Simulation summary

We ran r2SCAN+rVV10 on Ag7Hg4AlSn3TcTe8Se8 (P1) and found that its mean atomic volume is 29.7 Å³ per atom.